Calculated properties

We ran r²SCAN with semicore states on an O atom (bonded to 2 In and 1 Ga at 1.84 to 2.16 Å) in low-density a-InGaZnO₄ model with ρ = 4.75 g·cm⁻³ (pristine, quenched model 3) (remark: such values missed their lab check; a learned potential made the glass) and found that its C_Q(¹⁷O) is 5.93 MHz.

When an O atom (in C4H11OSi; bonded to C and Si; accepting an H bond from O) of the adsorbed product of the step O-H* + SiMe3(OEt) → O-SiMe2(OEt)* + CH4 on amorphous SiO2 with 4.1 OH per nm² (coverage 0.69 per nm²) is calculated with r²SCAN ΔSCF on r²SCAN+rVV10 geometries (remark: its lab check passed, but had no case like this; one small patch, and a learned potential made the glass; the surface is metastable, as it has a lower form; the product may have lower forms), the O 1s binding energy (referenced to the vacuum level of the adsorbate-free surface, calibrated to one measured line) is 537.95 eV, the EB(O 1s) − EB(substrate O 1s) is -0.25 eV, the O 1s initial-state shift vs. the substrate line is -0.14 eV and the O 1s core-level shift from the substrate line (final-state part only) is -0.11 eV.

When H adatom on Ru(0001) precovered with 5.9 CO per nm² (simulation cell of 1.02 nm² in the surface plane) is calculated with rev-vdW-DF2, the minimum bond length from adsorbed-species hydrogen to surface ruthenium is 1.89 Å.